Within optB88-vdW, MgHfNbAg [P4mm, No. 99] is found to have a near-Fermi-level density of states (DOS, window half-width ≈ 0.2 eV) of 0.737 states/eV per atom and an average v<sub>F</sub> of 3.566 10⁵ m/s.

Ba<sub>4</sub>Ti<sub>3</sub>O<sub>10</sub> [I4/mmm, No. 139] was studied in DFT-r2SCAN, where its mean atomic volume equals 13.8 Å^3/atom.

Within DFT-PBEsol, Ta<sub>2</sub>HfVC<sub>3</sub> [Cm, No. 8] is found to have a mean atomic volume of 12.1 Å^3/atom.

Within DFT-r2SCAN, In<sub>3</sub>AlP<sub>2</sub>Sb<sub>2</sub> [Amm2, No. 38] (+1% uniaxial strain along [100]) is found to have a length of lattice vector a of 4.389 Å, a unit-cell parameter b of 8.614 Å, a lattice parameter c of 12.21 Å, a crystallographic density D<sub>x</sub> of 4.869 g cm⁻³, a mean nearest-neighbor separation of 2.576 Å and a shortest P–neighbor distance in the first coordination shell of 2.440 Å.

Within DFT-HSE06, Cu<sub>2</sub>AgSb [P4/mmm, No. 123] (remark: without LO-TO splitting) is found to have a highest optical phonon frequency at Γ of 158 cm⁻¹.

Hf<sub>2</sub>MnAu<sub>9</sub> [P4/mmm, No. 123] (on the lattice of Nb2MnAu9) was studied in PET-OMat-S (machine-learned potential), where its c<sub>44</sub> equals 17.57 GPa, its Poisson's ratio from the Hill-averaged bulk and shear moduli equals 0.442, its longitudinal wave velocity of the polycrystalline aggregate equals 3.144 km s⁻¹, its speed of sound (shear waves, polycrystal) equals 1.016 km s⁻¹ and its θ<sub>D</sub> from the mean sound velocity equals 131.4 K.

Zr5Te4 [I4/m] (+1.6% biaxial strain in the (001) plane) was studied in DFT-PBEsol (remark: doubtful: the k-mesh, or the interpolation on it, may be too coarse), where its near-Fermi-level density of states (DOS, window half-width ≈ 0.2 eV) equals 0.616 states/eV per atom.

Within vdW-DF3-opt1, ScBiO<sub>4</sub> [Cmmm, No. 65] (+0.5% biaxial strain in the (010) plane) (remark: doubtful: the gap is so narrow that the bands may be crossed or inverted) is found to have a calculated minimum direct energy gap of 0.043 eV.